Computed values

r²SCAN gives AgAl2Ge2As5 in C2 (temperature: 300, grain: 50) a κ_L along c at 300 K (r2SCAN-BTE) of 8.22 W m⁻¹ K⁻¹ and a fraction of bulk lattice thermal conductivity retained at a grain size of 50 nm at 300 K (r2SCAN) of 30 %.
r²SCAN predicts that the (112) surface of Pd5Ag3Au4 in P-4m2 has an E_surf of 1.30 J m⁻².
HSE06 predicts that chalcopyrite ZnSnAs₂ has a magnetic moment per atom of 0.00 Bohr magnetons per atom.
r²SCAN gives the (111) surface of GaN in Fm-3c an E_surf of 1.00 J m⁻².
r²SCAN gives Mg₃B₄O in P3̄m1 a frequency of the softest optical mode at the Brillouin-zone center of 58 cm-1 and a highest Γ-point phonon frequency without LO–TO splitting of 723 cm-1.
r2SCANh, of the electrons alone, at long wavelengths predicts that Pb₄La₄Ti₇O₂₄ in P3 has a refractive index n of 2.429 and a linear birefringence of 0.137.
r²SCAN predicts that Nb₇O₁₂F₉ in R3̄ has an elastic shear modulus of 64 GPa and a Young's modulus of 164 GPa.
r²SCAN gives KTl₂La₃Se₆ in P3̄m1 a magnetic moment per atom of 0.00 Bohr magnetons per atom.
DD-r2SCANH with spin-orbit coupling gives SrBe₃O₄ in P6̄2c a smallest vertical gap relative to the band gap E_g, both from DD-r2SCANH of 0.00 eV.
Boltzmann equation in r2SCAN+U predicts that Cu₂O₃ in Fdd2 (temperature: 300, grain: 50) has a κ_l,avg (300 K, phonon BTE, r2SCAN+U) of 29.42 W m⁻¹ K⁻¹, a lattice thermal conductivity along the least conductive direction at 300 K (BTE, r2SCAN+U) of 18.09 W m⁻¹ K⁻¹, a lattice thermal conductivity anisotropy κ_max/κ_min at 300 K (r2SCAN+U, BTE) of 2.15, an average phonon linewidth-to-frequency ratio at 300 K from the Boltzmann transport equation with r2SCAN+U of 0.55 %, a relative contribution of phonon coherences to the lattice thermal conductivity at 300 K (BTE, r2SCAN+U) of 1.73 % and an average lattice thermal conductivity at 300 K for a grain size of 50 nm (r2SCAN+U) of 10.9 W m⁻¹ K⁻¹.
r2SCAN, at 300 K with vibrations predicts that CaPt₃O₆ in Immm has a vibrationally corrected r²SCAN volume at 300 K of 11.46 Å³ per atom.
r2SCAN+rVV10, without spin-orbit coupling, at 300 K gives GaAlSi2As2 in P63mc a DOS effective mass of electrons m_de of 2.03 mₑ and a m*_DOS,h of 1.02 mₑ.